- Mg2Zn2SSe3 (space group Pmm2): TPSS calculated energy gap 2.04 eV
- Pd4Au (space group Immm), +0.5% biaxial strain in the (010) plane: DFT (PBEsol) (remark: without LO-TO splitting) highest phonon wavenumber at q = 0 (without LO–TO splitting) 208 cm⁻¹
- SrHfP₂O₈ (space group P3̄, No. 147): DFT (PBEsol) (remark: without LO-TO splitting) highest phonon wavenumber at q = 0 (without LO–TO splitting) 1192 cm⁻¹
- BaSnF6 (space group R-3m), -1% uniaxial strain along [11-20]: r²SCAN+SOC strain energy Es 0.356 meV per atom, uniaxial normal stress (compression negative) -0.761 GPa
- MgTaCu₄ (space group F4̄3m, No. 216): SevenNet-l3i5 (machine-learned potential) lowest zone-center optical phonon frequency (negative if imaginary) 76.62 cm⁻¹
- indium(III) sulfide (space group C2/m, No. 12): M08-HX calculated energy gap 4.27 eV [measured: In2S3 (β, I41/amd): band gap 2.1 eV (indirect)]
- MoRuHg (space group I4mm, No. 107): PET-OMAD-S (machine-learned potential) cell volume per atom 16.2 Å^3/atom
- NbNi₃ (space group Pm3̄m, No. 221): GW (G0W0@PBE) mean density of states in a window of roughly ±0.2 eV centred on EF 1.567 states/eV per atom, electron spin polarization in an energy window around EF 32.28 %
- MgCu₂HfTe₄ (space group I4̄2m, No. 121): r2SCAN meta-GGA calculated density 5.836 g/cm3, mean nearest-neighbor separation 2.650 Å, a-axis length 6.232 Å, cell length c 12.31 Å, average of the 4 shortest interatomic distances from the Hf site 2.743 Å
- TiCoBi (space group F4̄3m, No. 216): DFT (PBEsol) conduction-band effective mass 2.04 m₀
- MgBeSe₂ (space group P4̄m2, No. 115): r2SCAN meta-GGA compression modulus 63 GPa
- Ru₂PtNi (space group Pmm2, No. 25): HSE06 hybrid DFT mean density of states in a window of roughly ±0.2 eV centred on EF 0.711 states/eV per atom, average vF 5.044 10⁵ m/s
- NaAlTe₂ (space group P3̄m1, No. 164): PBEsol+D3(BJ)+SOC calculated minimum direct band gap 1.121 eV
- BaPdP (space group P6₃/mmc, No. 194): DFT (PBEsol) arithmetic mean of the Voigt and Reuss shear moduli 30.26 GPa, polycrystalline Young's modulus (Hill) 80.20 GPa, stiffness matrix element C11 133.9 GPa, stiffness matrix element C12 82.47 GPa, stiffness matrix element C13 40.84 GPa, stiffness matrix element C33 108.6 GPa
- GaAlN2 (space group R-3m), +0.75% uniaxial strain along [0001]: DFT-LDA strain energy Es 0.924 meV per atom, uniaxial normal stress (compression negative) 4.493 GPa
- HfTe (space group I4₁md, No. 109), strained +2.25% in shear between [110] and [001]: MACE-MPA-0 (machine-learned potential) strain energy Es 2.523 meV per atom, shearing stress 1.543 GPa
- KSnAlF₆ (space group P1, No. 1): HSE06 hybrid DFT (remark: doubtful: it includes the strain energy of another functional's geometry) formation enthalpy -3.08 eV atom⁻¹
- CuAl2-type Ta2Ni (space group I4/mcm): AM05 mean density of states in a window of roughly ±0.2 eV centred on EF 1.000 states/eV per atom
- AgInSTe (space group I2₁2₁2₁, No. 24): HSE06 hybrid DFT formation enthalpy -0.46 eV atom⁻¹
- ordered In₀.₂₅Ga₀.₇₅N (space group R3m, No. 160): DFT (PBEsol) (remark: without LO-TO splitting) highest phonon wavenumber at q = 0 (without LO–TO splitting) 709 cm⁻¹
- vacancy-ordered double perovskite rubidium hexachlorozirconate: AM05 calculated minimum direct band gap 3.640 eV
- N (space group Cmcm), +1.5% uniaxial strain along [010]: r²SCAN+D3(BJ) (remark: doubtful: two programs disagree under rev-vdW-DF2) cell volume per atom 19.6 Å^3/atom
- PbAg₂Se₂ (space group I4/mmm, No. 139): HSE12s optical absorption threshold at 10 per micron 1.454 eV, R(589 nm) 42.63 %, n at 589 nm 4.184, k at 589 nm 1.516, n at 193 nm 1.521, k at 193 nm 1.575
- HfCoNiSi₃ (space group R3m, No. 160), (0001)-plane biaxial strain: -1%: DFT (PBEsol) lowest zone-center optical phonon frequency (negative if imaginary) 118.2 cm⁻¹